First-principles data

At the a mean-field microkinetic model on optB88-vdW//rev-vdW-DF2 (worse than guessing on published processes) level, thermal ALD of TiSi2 on Si-terminated C49-TiSi2(021) (axes a < c < b) from TiI4, then SiH4 (doses: 10 Pa for 2 s then 100 Pa for 10 s, with 5 s purges) (remark: this model missed its lab check; some by-products' volatility is assumed; no growth of TiSi2; that may be false, as this functional puts deposition too far uphill; not yet steady) shows a net Si GPC at 100 °C of 0.00 atoms/nm² and a net Ti GPC at 100 °C of 0.00 atoms/nm².

According to optB88-vdW//rev-vdW-DF2, CH adlayer on the Al-terminated θ-CuAl2(001) surface (simulation cell of 1.46 nm² in the surface plane) (remark: not checked against measurements) has an average formation energy per adsorbed species at 0.7 per square nanometre, relative to CH4 and H2 in the gas phase of 0.63 eV.

At the r²SCAN level, the complex formed by the Si vacancy and a Ge substitutional on Si in beta-trisilicon tetranitride (space group P63/m, No. 176) (charge -2, on the N site with 3 Si at 1.73 Å, atom: Ge with 4 N at 1.80 to 1.88 Å, part of the defect) shows a QTAIM atomic charge of Ge in the ground state of 2.14 e.

According to HSE, a Cu substitutional on Zr in monoclinic zirconium(IV) oxide (charge +2, spin 3/2, about C1 symmetry, nucleus: O with 3 Zr at 2.19 to 2.27 Å, 6.23 Å from the atom with the most spin) (remark: a lower, rearranged state exists; the ground state is unsure) has a ¹⁷O isotropic hyperfine coupling constant of -15.3 MHz, an A_dip(¹⁷O) (A∥ = A_iso + 2A_dip) of -40.6 MHz, a C_Q(¹⁷O) of -14.3 MHz, an asymmetry parameter of the electric-field-gradient (EFG) tensor of 0.14, an atomic spin population (Voronoi partitioning) of 0.817 electrons and an atomic s spin population ρ_s (PAW sphere) of 0.012 electrons.

At the optB88-vdW//r2SCAN+rVV10 level, bis(ethylcyclopentadienyl)ruthenium adsorbed on a full inhibitor layer of benzenethiol (bound by PhSH → C6H5S* + ½ H2; 5.4 per nm²), less one molecule per cell, on clean Cu(111) (lateral cell area: 1.48 nm²) (remark: not checked against measurements) shows an energy of molecular adsorption, with negative values meaning bound of -0.75 eV.

At the r2SCAN+rVV10 level, InCl3 adsorbed on a bare NiAl(110) slab (molecular adsorbate, areal density 1.08 nm⁻²) shows a distortion energy of the surface on adsorption of 0.24 eV, an adsorbate distortion energy of 1.98 eV, an adsorbate-slab interaction energy, excluding deformation energies of -4.80 eV, a nonlocal correlation contribution to the adsorption energy (dispersion) of -0.45 eV, an adsorption-induced change in zero-point energy of 0.01 eV and a maximum harmonic frequency of the adsorbate of 373 1/cm.

At the harmonic transition-state theory on rev-vdW-DF2 level, the reaction PtF3* → PtF2* + F* on Si-terminated PtSi(011) (axes b < a < c) (remark: this method missed its lab check on barriers) shows a decadic logarithm of the forward rate coefficient in s⁻¹ at 200 °C of 12.7, a decadic logarithm of the forward rate coefficient in s⁻¹ at 300 °C of 12.7, a decadic logarithm of the forward rate coefficient in s⁻¹ at 400 °C of 12.7 and a log10(k_rev/s⁻¹) at 300 °C, per site at unit coverages of 2.1.

At the r2SCAN+rVV10 level, an isolated Pd atom on suspended single-layer h-BN containing a hexavacancy (one hexagonal ring removed) (relaxed adsorption geometry) shows a QTAIM charge of Pd of 0.00 e, a Hirshfeld spin moment of Pd of 0.00 μB, a net spin moment of 0 μB and a minimum Pd–B separation of 1.94 angstrom.

According to optB88-vdW//rev-vdW-DF2, BHN(C(CH3)(NCH3))(CH3) adsorbed on Rh(111) (remark: the same calculation in rev-vdW-DF2 missed its lab check; some starts fell apart, so it may be short-lived) has an E_f (vs. BH3(g), NH3(g), CH4(g), H2(g)) of 0.73 eV.

According to HSE06 ΔSCF on r2SCAN+rVV10 geometries, an O atom (in H2HfO2; bonded to H and Hf, and to Hf of the surface) of the adsorbed product of the step O-H* + O-Hf(OH)3* → (O)2Hf(OH)2* + H2O (earlier: HfCl4 binds at O-H and loses Cl as HCl, then H2O replaces the grafted group's Cl with OH, releasing HCl (three times)) on hydroxyl-covered monoclinic HfO2(-111) with OH densities of 2.3 nm⁻² (terminal) and 2.3 nm⁻² (bridging) (areal coverage of 0.76 per square nanometer) (remark: not checked against measurements; the product may have lower forms) has an O 1s BE shift from O with 2 bonded H neighbors in H2O vapor of -2.53 eV.

According to HSE, t-Hf0.5Zr0.5O2:Sc (P42/nmc) with 12.5% Sc on the cation sublattice and 3.12% charge-compensating V_O on the O sublattice (zero pressure, one Hf14Zr14Sc4O62 SQS) (remark: not checked against measurements) has a calculated band gap (counting any defect levels) of 5.77 eV.

According to RPBE//r2SCAN+rVV10, the reaction H* + H* → H2(g) (recombinative desorption) at neighbouring atoms of two dimers in one row (Si-H and Si-H) on H-covered Si(001)-2×1, strained by +3.0% in its plane (2.51 nm² cell) (remark: r2SCAN+rVV10 missed its lab check on barriers) has an E_act of 2.14 eV, an E_a,rev (from adsorbed products) of 0.05 eV and a max(E_j − E_i) over all states i and later states j of the reaction path, including the desorbed state of 2.14 eV.

At the HSE06 on r2SCAN geometries level, a Zn atom (bonded to 4 O at 1.98 to 2.04 Å) in amorphous In-Zn mixed oxide with a molar In-to-Zn ratio of 1:5 (melt-quench model no. 1, without defects) (remark: such values missed their lab check; a learned potential made the glass) shows a ⁶⁷Zn NQCC (C_Q) of -19.2 MHz.

At the scalar-relativistic PBE0 level, a single gas-phase pair of neutral Zr and In atoms (spin-polarized (unrestricted), lowest state found) (remark: unlike r2SCAN's) shows a 2M_S at R = 1.2 Å of 3, a 2M_S at R = 1.3 Å of 3, a 2M_S at R = 1.4 Å of 3, a 2M_S at R = 1.5 Å of 1, a 2M_S at R = 1.6 Å of 1 and a 2M_S at R = 2 Å of 1.

At the HSE06 on r2SCAN geometries level, an O atom (bonded to 1 In and 3 Ga; 2.48 Å from the defect) at interstitial H (charge -1; as a hydroxyl; nearest metals Zn at 2.5 Å, Ga at 2.7 Å, Ga at 2.8 Å, Zn at 2.8 Å and In at 2.9 Å) in amorphous InGaZnO4 (cooled at 3 K/ps) (remark: such values missed their lab check; a learned potential made the glass; metals trap two of the electrons, and in HSE06 such forms are almost never as stable as charge +1) shows a ¹⁷O quadrupole coupling C_Q (eQV_zz/h) of -3.14 MHz.

According to ωB97M-V//ωB97X-D3(BJ), the ionizing electron–Ru(C2H4)(CO) collision producing Ru(C2H4) + CO⁺ + 2e in the gas phase (remark: not checked against measurements; a ground state's spin is unsure) has a thermodynamic threshold (T = 0 K) of 15.87 eV.